rev-vdW-DF2 predicts that CoCp(CO)2 adsorbed on Si-terminated CoSi2(111) precovered with 1.3 Co(Cp) per nm² (1.49 nm² surface supercell) (remark: an adsorbed state may be short-lived) has a shortest Co-Si distance (adsorbate Co, surface Si) of 2.39 Å, a shortest Co-Co bond length at the adsorbate/surface interface of 2.68 Å, a shortest C-Co distance (adsorbate C, surface Co) of 1.81 Å, a length of the longest Co-C bond within the adsorbed species of 2.17 Å, a longest C–C bond in the adsorbed species of 1.45 Å and a length of the longest C-O bond within the adsorbed species of 1.20 Å.
rev-vdW-DF2 gives CoCp adsorbed on Co/Si-terminated CoSi(100) precovered with 13.7 Si per nm² (1.17 nm² cell) a shortest Co-Si distance (adsorbate Co, surface Si) of 2.28 Å, a length of the longest Co-C bond within the adsorbed species of 2.11 Å and a longest C–C bond in the adsorbed species of 1.43 Å.